Calculated properties

oxygen-deficient, yttrium-doped ZrO₂ in the polar Pca21 structure (compensating vacancies on 1.56% of O sites, dopants on 6.25% of cation sites and filling adjacent cation layers one by one along the c axis), zero stress, Zr₃₀Y₂O₆₃ supercell, homogeneous switching with the polar and spacer layers exchanging roles by r2SCAN+rVV10 -> anion switching displacement relative to the cations (mean) 0.496 Å, average dynamical charge per anion along the switching path -1.98 e
o-ZrO₂ (Pca2₁, polar), biaxial strain -3% in the (111) film plane, domain-wall-free switching through Pbcm with oxygen anions penetrating the cation planes by r2SCAN+rVV10 -> anion switching displacement relative to the cations (mean) 0.638 Å, average dynamical charge per anion along the switching path -2.02 e